DFT results

A 2D slab of BiSbSeTe2 (space group R3m) (2-layer slab) was studied in HSE06@PBE (remark: doubtful), where its conduction band minimum below the vacuum level equals 4.0 eV. The (010) surface of Sn2Ge2SeTe3 (space group Cm) (4.3 Å film) was studied in HSE06@PBE, where its conduction band minimum below the vacuum level equals 3.7 eV.